First-principles data

[DFT (r2SCAN)] half-Heusler yttrium palladium bismuthide, under uniaxial strain of +3% in the [110] direction: E_strain = 7.329 meV/atom, σ (uniaxial, tension positive) = 3.163 GPa
[DFT-PBEsol] Si5C3Ge2 in I-4m2, +0.8% biaxial strain in the (001) plane (remark: doubtful): E_strain = 0.995 meV/atom
[rigid-ion Morse (force field)] monoclinic ordered Zr0.25Ti0.75O2 in Cm, no. 8, +3% isotropic strain within the (010) plane: E_strain = 21.40 meV/atom, mean in-plane normal stress in the tension-positive convention = 8.519 GPa
[rev-vdW-DF2] HfTiS4 in P-3m1, +1% biaxial strain in the (0001) plane: E_strain = 1.961 meV/atom, mean in-plane normal stress in the tension-positive convention = 1.662 GPa
[DFT (r2SCAN)] trigonal ordered ZnS0.5Se0.5 in P3m1, no. 156, +1% isotropic strain within the (0001) plane: E_strain = 1.869 meV/atom, mean in-plane normal stress in the tension-positive convention = 1.368 GPa
[DFT-PBEsol] Ge3Si in P-4m2, +2% uniaxial strain along [001]: E_strain = 2.677 meV/atom, σ (uniaxial, tension positive) = 2.029 GPa
[PET-OMat-S (machine-learned potential)] epsilon-FeSi-type nickel monosilicide, under uniaxial strain of +3% in the [110] direction: E_strain = 3.152 meV/atom, σ (uniaxial, tension positive) = 2.741 GPa
[PET-OMat-S (machine-learned potential)] orthorhombic aluminum orthotantalate in Cmc21, no. 36, +0.75% isotropic strain within the (001) plane: E_strain = 1.202 meV/atom, mean in-plane normal stress in the tension-positive convention = 2.152 GPa